HISS gives orthorhombic ordered Ba0.5Sr0.5Zn2 [Imm2, no. 44] a theoretical E_gap of 0.0 eV.

GGA-PBEsol gives hexagonal YP2 [P6/mmm, no. 191] a theoretical E_gap of 0.0 eV.

In experiments on CdSiAs2 (I-42d), the band gap is 1.6 eV. HSE06 hybrid DFT gives chalcopyrite CdSiAs2 a theoretical E_gap of 1.4 eV.

HSE06+D3(BJ) gives rhombohedral WNb3S8 [R3m, no. 160] a theoretical E_gap of 0.0 eV.

Experiment gives unstrained Zr3Al (Pm-3m) a band gap of 0 eV (a metal, no gap). TM predicts that Zr3Al [Pmmn] (on the lattice of Zr3Sn) has a theoretical E_gap of 0.0 eV.

HSE06 hybrid DFT predicts that tetragonal Ga2CS [P-4m2, no. 115] (on the lattice of Al2CS) has a theoretical E_gap of 1.1 eV.

HSE06 hybrid DFT predicts that trigonal ZrHf3O2S2 [P3m1, no. 156] has a theoretical E_gap of 0.0 eV.

revTPSS gives NbIr2Cu [I4/mmm] a theoretical E_gap of 0.0 eV.

HISS gives YCu4Ag [F-43m] a theoretical E_gap of 0.0 eV.

GGA-PBEsol gives Zr2WV3 [R-3m] a theoretical E_gap of 0.0 eV.

GGA-PBEsol predicts that tetragonal Sn3NiCa [I4mm, no. 107] has a theoretical E_gap of 0.0 eV.

B1WC predicts that orthorhombic ordered AlP0.75Sb0.25 [Amm2, no. 38] has a theoretical E_gap of 1.1 eV.